Calculated properties

Crystal, Case, Functional, Remark, Result
free pair of neutral technetium and tin atoms, "spin treatment: unrestricted, state: lowest found", scalar-relativistic MP2, "less sure, as one determinant describes the pair poorly; unlike r2SCAN's", N_α − N_β at R = 2 Å 1
monoclinic Ga2O3, "Mg-on-Ga substitution, charge 0, spin 1/2, on the Ga site with 6 O at a mean 2.00 Å, about C1 symmetry, nucleus: Ga with 4 O at 1.81 to 1.86 Å, 3.29 Å from the atom with the most spin", DD-PBE0 on HSE06 geometries, the isotropic part lacks core polarization, ⁶⁹Ga isotropic hyperfine coupling -5.44 MHz; Ga-69 dipolar hyperfine constant A_dip (A∥ = A_iso + 2A_dip) 0.50 MHz